First-principles data

We ran r2SCAN+rVV10 on ZnBeTe2 [Pmc21, No. 26] and found that its B/G ratio is 1.74, its longitudinal sound velocity is 4.26 km s⁻¹, its transverse wave speed cT is 2.43 km s⁻¹, its Debye-averaged speed of sound is 2.70 km s⁻¹, its Debye characteristic temperature is 274 K and its κ_min is 0.59 W/(m K).
We ran DFT-r2SCAN on YMg2Ni9 [R-3m, No. 166] (remark: metallic, and in good metals electrons carry most of the heat) and found that its B/G ratio is 2.06, its longitudinal sound velocity is 5.88 km s⁻¹, its transverse wave speed cT is 3.19 km s⁻¹, its Debye-averaged speed of sound is 3.56 km s⁻¹, its Debye characteristic temperature is 450 K and its κ_min is 1.2 W/(m K).